zinc-blende GaAs (F-43m), interstitial As, charge +1, atom: As with 1 Ga at 2.30 Å and 2 As at 2.43 Å, part of the defect
functional: DFT-r2SCAN
net Bader charge on As in the ground state: -0.20 e
Δq_Bader(As) relative to the pristine bulk: 0.47 e

aqueous [MoCl₂(OH)(H₂O)₃] complex, S = 3/2 state in an octahedral environment
functional: ωB97M-V/SMD//B3LYP-D4 with no outer waters
Mo charge in Knizia's intrinsic atomic orbital scheme: 1.30 e
average intrinsic atomic orbital (IAO) charge per Cl ligand: -0.63 e
mean net charge per inner-sphere water molecule in the intrinsic atomic orbital basis: 0.18 e
sum of IAO atomic charges over the OH ligand: -0.58 e
IAO charge on the most positive H: 0.442 e
spin population on Mo: 2.80

a 5-atom Rh cluster on α-cristobalite SiO2(101) with 4.9 Si-CH3 per nm², lowest form found, unreacted with the surface
functional: rev-vdW-DF2
remark: the same calculation in r2SCAN+rVV10 missed its lab check; rests on an intact structure that is metastable against reacting with the surface
formation energy per atom relative to the bulk metal: 2.79 eV
per-atom atomization energy of the supported cluster, to free atoms and the bare surface: 3.32 eV
energy to split into supported clusters of 3 and 2 atoms: 4.25 eV

aqueous VO(OH)2-OVO(OH)2, before any attack on the bond shown by the dash
functional: ωB97M-V/SMD//B3LYP-D4
Wiberg index of the scissile V–O bond to the leaving group: 0.85
IAO net charge q(V) of the central atom: 1.51 e
intrinsic atomic orbital (IAO) charge of the departing oxygen: -0.74 e
HOMO energy: -11.368 eV
E_LUMO (possibly a diffuse state): -0.835 eV

aqueous [Hf(NCS)(OH)₃(H₂O)₂] complex, distorted octahedral, singlet, ligand bound by 1 N; ligand, in any protonation state: thiocyanate
functional: ωB97M-V/SMD//B3LYP-D4 with no outer waters
Hf charge in Knizia's intrinsic atomic orbital scheme: 1.69 e
net charge on the NCS ligand from IAO population analysis: -0.67 e
average IAO charge per hydroxide ligand: -0.46 e
mean net charge per inner-sphere water molecule in the intrinsic atomic orbital basis: 0.18 e
IAO charge on the most positive H: 0.441 e

isolated neutral Zr–Xe diatomic system, ΔE = E_pair − ΣE_atom, lowest electronic state identified
functional: scalar-relativistic CCSD(T)
remark: not checked against measurements
two-body interaction energy at 0.8 Å separation: 637.9 eV
two-body interaction energy at 0.9 Å separation: 411.7 eV
two-body interaction energy at 1 Å separation: 277.7 eV
two-body interaction energy at 1.1 Å separation: 191.2 eV
two-body interaction energy at 1.2 Å separation: 132.9 eV
two-body interaction energy at 1.3 Å separation: 93.96 eV

zinc-blende InP (F-43m), La on In's site, neutral, 1e20 defects/cm³
functional: HSE06 (partly with r²SCAN force constants) + T-matrix and Boltzmann transport
remark: the same calculation in r2SCAN missed its lab check; from a small supercell, whose images affect the defect strongly
reduction in lattice thermal conductivity at 300 K: 67 %
increase in thermal resistivity at 300 K: 29 m K/kW

Ga-Zn-O in the amorphous phase (Ga:Zn at. ratio 1:2), hydroxyl's O at interstitial H (charge +1)
functional: r²SCAN ΔSCF
remark: a learned potential made the glass; without the cell's charged background, about 0.2 eV higher per unit of positive charge; most sites include a lasting rearrangement of the glass
mean O 1s core-level binding-energy shift over 8 sites (relative to the O mean in the defect-free film): 1.48 eV
lowest O 1s core-level shift among 8 sites, relative to the mean O 1s binding energy of the defect-free film: 0.58 eV
XPS binding-energy shift of O 1s from the oxygen average in the defect-free film (highest value among 8 sites): 2.35 eV

undercoordinated Si atom (two bonds to Si, one to O, one dangling) near the boundary between the Si(001) substrate and its HfO₂-on-nitrided-SiO₂ dielectric, at a depth of 0.4 Å in Si, measured from interface 1 between its upper (001) face and SiO₂
functional: TASK
remark: one site in one model; the same calculation in HSE06 failed its lab check
0/-1 trap level above the silicon valence band edge: 0.94 eV

In-Zn-O in the amorphous phase (In:Zn at. ratio 1:1), interstitial H (charge 0; as H on metal; nearest metals Zn at 1.7 Å, In at 2.2 Å, Zn at 2.3 Å, In at 2.6 Å and Zn at 2.9 Å)
functional: HSE06 on r²SCAN geometries
remark: not checked against measurements; a learned potential made the glass; the structure isn't a minimum in HSE06; this form is never the stable one in HSE06
standard deviation of the full EPR spectrum due to In, Ga and H hyperfine splittings: 25.9 mT
standard deviation σ of the entire In, Ga and H hyperfine pattern in ESR after removing the nucleus with the largest contribution: 17.2 mT
spin delocalization (participation ratio, fraction of the ~160-atom cell): 0.045

single Mo adatom on one pseudomorphic layer of Rh grown on Cu(111)
functional: RPBE
remark: not checked against measurements; the added element's arrangement is assumed
Ea for hopping along the fast-diffusion direction: 0.326 eV

isolated neutral Mn–Sn diatomic system, ΔE = E_pair − ΣE_atom, lowest electronic state identified
functional: scalar-relativistic CCSD(T)
remark: not checked against measurements; less sure, as one determinant describes the pair poorly
two-body interaction energy at 0.9 Å separation: 245.5 eV
two-body interaction energy at 1.2 Å separation: 71.28 eV